Calculated properties

BiFe(SeO3)3 (P212121), (001) surface, ending in Se over O, from the bulk band edges / HSE / electron affinity (EA) 3.8 eV
Cu3PSe4 (copper selenophosphate) (I-42m), Mg at the Cu position, site 2a at 0 0 0 / HSE (remark: further charges may be stable) / (+/0) charge transition level above the VBM 0.92 eV / (+/0) charge transition level below the CBM 0.03 eV
YSe2 (yttrium diselenide) (P21/c), (100) slab, half a layer of Se termination above Y / r²SCAN / mean of the two principal surface stresses (tension positive) 1.2 N/m
NASICON-type RbSn2(PO4)3, Ba at the Rb position, site 3a at 0 0 0, in the growth that favours it most / r2SCAN with HSE06 band edges / midgap formation energy -0.75 eV
BiMgVO5 (P21/c), Mo on V's site / r2SCAN with HSE06 band edges (remark: further charges may be stable) / (+/0) charge transition level above the VBM 3.19 eV / (+/0) charge transition level below the CBM 1.20 eV
(001) InSe2 surface (C2/m), Se termination above In, from the bulk band edges / HSE / electron affinity (EA) 5.2 eV
arsenopyrite (iron arsenic sulfide), O at the S position, in the growth that favours it most / r2SCAN with HSE06 band edges / defect formation energy ΔH_D,q (q = +2, E_F = E_V) 1.11 eV / defect formation energy ΔH_D,q (q = +1, E_F = E_V) 1.55 eV / defect formation energy ΔH_D,q (q = 0, E_F = E_V) 2.05 eV / defect formation energy ΔH_D,q (q = -1, E_F = E_V) 2.99 eV / defect formation energy ΔH_D,q (q = -2, E_F = E_V) 4.52 eV
Y5ZrN6 (C2/m), (10-1) surface, ending in N over Y5ZrN4 / r²SCAN / outward relaxation of surface N atoms relative to the slab center -0.12 Å
(103) LaCu2Ge2 surface (I4/mmm), Cu termination above Ge / r²SCAN / outward relaxation of surface Cu atoms relative to the slab center -0.42 Å
monoclinic zirconia, O self-interstitial adjacent to Cl at the O position / PBE0 (remark: Cl_O–O_i(+5) has rearranged away from the named sites; the host may rearrange around Cl_O–O_i(+5); Cl_O–O_i(+5) may not be converged; the host may rearrange around Cl_O(+3)) / binding energy of the complex (energy released on pairing) for Cl_O³⁺ + O_i²⁺ → (Cl_O-O_i)⁵⁺ 0.03 eV
SrNiF6 (R-3m), (01-12) surface, ending in F over 2 F, from the bulk band edges / r2SCAN+U / ionization potential (IP) 9.5 eV
(001) Ti2ON surface (P4/mmm), TiO termination above TiN / r²SCAN / E_vac − E_F 1.9 eV
(001) Ag2CdSiSe3S surface (Cm), half a layer of Ag termination above Se, from the bulk band edges / HSE / electron affinity (EA) 4.0 eV
(001) SmCu2Ge2 surface (I4/mmm), half a layer of Sm termination above Ge / r²SCAN / E_vac − E_F 2.9 eV
GdGaO3 (Pnma), (100) surface, ending in 2 O over Gd, from the bulk band edges / HSE / ionization potential (IP) 7.7 eV
ordered Mg0.5Zn0.5Te0.5Se0.5 (R3m), Li at the Mg position / r2SCAN+rVV10 with HSE06 band edges / (0/-) charge transition level above the VBM 0.11 eV / (0/-) charge transition level below the CBM 2.43 eV